Computed values

PbGeSeTe (R3m)
functional: r²SCAN
mean atomic volume: 29.2 Å^3/atom